crystal & symmetry & experiment & functional & result \\
\hline
BaWF$_6$ & C2/m, No. 12 & - & HSE & calculated VBM–CBM gap 2.16 eV \\
AcGaOS$_2$ & Pbcm, No. 57 & - & r²SCAN & minimum gallium–oxygen bond distance d$_{min}$ 1.90 Å; minimum gallium–sulfur bond distance d$_{min}$ 2.21 Å; minimum actinium–oxygen bond distance d$_{min}$ 2.60 Å \\
monoclinic C12HNF10 & C2, no. 5 & - & HSE & calculated VBM–CBM gap 3.85 eV \\
BaFe$_2$Ga$_9$ & P6/mmm, No. 191 & - & r²SCAN & PDOS(E$_F$) of barium 5d orbitals per eV per atom of Ba 0.082; PDOS(E$_F$) of iron 3d orbitals per eV per atom of Fe 0.58; PDOS(E$_F$) of gallium 4s orbitals per eV per atom of Ga 0.016; PDOS(E$_F$) of gallium 4p orbitals per eV per atom of Ga 0.093 \\
AgCoF5 & C2/c & - & r2SCAN+U & average Ag Bader charge 1.33 e; average Co Bader charge 2.01 e; average F Bader charge -0.67 e \\
LiInSiF$_6$ & P312, No. 149 & - & r2SCAN + SOC & hole-band spin splitting 1 meV; conduction-electron spin splitting 1 meV \\
ilmenite-type ZnGeO$_3$ & R$\bar{3}$, No. 148 & - & r²SCAN & electron effective mass 0.26 m0 \\
Sr$_3$Au$_4$As$_2$ & C2/m, No. 12 & - & r2SCAN+rVV10 & DOS at the Fermi level 0.19 per eV per atom \\
Ca2GeS4 & Fddd & - & HSE & calculated minimum direct band gap 3.19 eV; calculated E$_g$^SOC 3.17 eV \\
NaLa(SeO$_4$)$_2$ & P$\bar{1}$, No. 2 & - & r²SCAN & electron effective mass 0.65 m0 \\
Fe$_2$CoAlC & P4/mmm, No. 123 & - & r²SCAN & real part of the dielectric function at 633 nm 3.0; imaginary part of the relative permittivity at 633 nm 13 \\
YNiHf$_2$N$_4$ & Cmcm, No. 63 & - & r²SCAN & enthalpy of formation -1.54 eV/atom \\
Au$_4$Al & Cmmm, No. 65 & - & r²SCAN & minimum gold–aluminum bond distance d$_{min}$ 2.58 Å \\
orthorhombic SrTeS3 & P212121, no. 19 & - & r2SCAN+rVV10 & incompressibility 34 GPa \\
MnPd$_6$Au$_{12}$ & R$\bar{3}$, No. 148 & - & r²SCAN & Mn 3d electron count per atom (filled states) 5.4; E$_F$-referenced center of mass of the occupied Mn 3d partial DOS -3.18 eV; Pd 4d electron count per atom (filled states) 9.4; E$_F$-referenced center of mass of the occupied Pd 4d partial DOS -2.34 eV; Au 5d electron count per atom (filled states) 9.8; E$_F$-referenced center of mass of the occupied Au 5d partial DOS -3.98 eV \\
AuGa2Te4 & P-42m & - & r2SCAN+rVV10 & Au 5d electron count per atom (filled states) 9.7; E$_F$-referenced center of mass of the occupied Au 5d partial DOS -4.02 eV; Ga 4s electron count per atom (filled states) 1.2; E$_F$-referenced center of mass of the occupied Ga 4s partial DOS -7.16 eV; Ga 4p electron count per atom (filled states) 1.9; Te 5s electron count per atom (filled states) 1.7 \\
InO(OH) & P2$_1$3, No. 198 & - & r²SCAN & average In Bader charge 1.98 e; average O Bader charge -1.30 e; average H Bader charge 0.62 e \\
Rh$_2$TaIn & I4/mmm, No. 139 & - & r²SCAN & ⟨V$_{Bader}$⟩(Rh) 17.6 Å^3; ⟨V$_{Bader}$⟩(Ta) 13.7 Å^3; ⟨V$_{Bader}$⟩(In) 14.9 Å^3 \\
LaYRhCu & Amm2, No. 38 & - & r²SCAN & real part of the dielectric function at 633 nm -2.0; imaginary part of the relative permittivity at 633 nm 18 \\
YTi$_2$CoIr & I4mm, No. 107 & - & r²SCAN & Im ε$_{inter}$ at ħω = 0.5 eV 57; Im ε$_{inter}$ at ħω = 0.75 eV 34; Im ε$_{inter}$ at ħω = 1 eV 30; Im ε$_{inter}$ at ħω = 1.25 eV 28; Im ε$_{inter}$ at ħω = 1.5 eV 21; Im ε$_{inter}$ at ħω = 2 eV 18 \\
Rb$_5$KF$_6$ & C2/m, No. 12 & - & HSE & calculated minimum direct band gap 7.74 eV; calculated E$_g$^SOC 7.71 eV \\
Ba$_2$IrZn & Amm2, No. 38 & - & r²SCAN & Im ε$_{inter}$ at ħω = 3 eV 11; Im ε$_{inter}$ at ħω = 5 eV 4.4 \\
CsUVO$_6$ & P2$_1$/c, No. 14 & refractive index 2.49 (at 589 nm, middle principal value, synthetic anhydrous analogue of margaritasite) & r2SCAN shifted to the HSE06 gap & static refractive index n(0) 1.93; ε$_∞$ 3.71; refractive index n (λ = 589 nm) 1.98; double refraction at long wavelengths 0.056; double refraction for 589 nm light 0.037; Abbe's number 22 \\
HfTa$_3$C$_4$ & Pm$\bar{3}$m, No. 221 & - & r²SCAN & PDOS(E$_F$) of hafnium 5d orbitals per eV per atom of Hf 0.24; PDOS(E$_F$) of tantalum 5d orbitals per eV per atom of Ta 0.43; PDOS(E$_F$) of carbon 2p orbitals per eV per atom of C 0.14 \\